First-principles data

1. Sc₃Ni₈Au (space group R3m): DFT (r2SCAN) resistivity–mean free path product along the worst axis 15.1 ×10⁻¹⁶ Ω m², transport spin polarisation -11 %
2. Sr₂SiN₂ (space group Cmce): DFT (r2SCAN) K_0 70 GPa
3. Ca₂Au₆Al₃ (space group R-3c): DFT (r2SCAN) 450 nm reflectance 53 %, 550 nm reflectance 60 %, 633 nm reflectance 64 %, 650 nm reflectance 65 %
4. Cu₂AuZn (space group Pmm2): DFT (r2SCAN) g(E_F) 0.28 per eV per atom
5. Rb₄GeBr₆ (space group R-3c): r2SCAN+rVV10 rubidium 4p occupation number per atom 6.0, centre of gravity of the occupied Rb 4p states with respect to the top of the valence band -9.83 eV, germanium 4s occupation number per atom 1.9, centre of gravity of the occupied Ge 4s states with respect to the top of the valence band -5.93 eV, germanium 4p occupation number per atom 1.6, bromine 4p occupation number per atom 5.6
6. NaPmCr₂O₈ (space group I-4m2): DFT (r2SCAN) average Bader charge of Na 0.91 e, average Bader charge of Pm 2.31 e, average Bader charge of Cr 2.20 e, average Bader charge of O -0.95 e
7. Rb₃TlNp₃S₈ (space group R-3m): r2SCAN+rVV10 net magnetization 0.24 T
8. K₁₁LiMn₄O₁₆ (space group I-42m): r2SCAN+U effective mass of electrons 43.00 m0
9. Tl2MnUCl8 (space group P2/m): r2SCAN+U+rVV10 mean atomic volume 30.1 A^3/atom
10. DyAu2Al2 (space group P4/nmm): DFT (r2SCAN) mean atomic volume 19.4 A^3/atom
11. CaMnO3 (space group I4/mcm): r2SCAN+U distance to the convex hull 27 meV atom⁻¹, theoretical density 4.61 g/cm³
12. ScTaB₄ (space group Immm): DFT (r2SCAN) g(E_F) 0.11 per eV per atom
13. CoSI (space group C2/m): r2SCAN+rVV10 nearest-neighbour Co–S distance 2.18 Å, nearest-neighbour Co–I distance 2.63 Å
14. UCo₄Sn (space group F-43m): DFT (r2SCAN) tin 5s occupation number per atom 1.2, tin 5s band centre (filled states only, Fermi level at zero) -8.08 eV, tin 5p occupation number per atom 2.8, tin 5p band centre (filled states only, Fermi level at zero) -3.55 eV
15. K3Pd2H4 (space group Cmcm): DFT (r2SCAN) 4d-projected local density of states at the Fermi level per eV per palladium atom 0.11, 1s-projected local density of states at the Fermi level per eV per hydrogen atom 0.075
16. C₁₃H₁₅BrF₄N₂ (space group Cc): r2SCAN+rVV10 average Bader charge of C 0.34 e, average Bader charge of H 0.07 e, average Bader charge of N -1.02 e, average Bader charge of Br -0.75 e, average Bader charge of F -0.68 e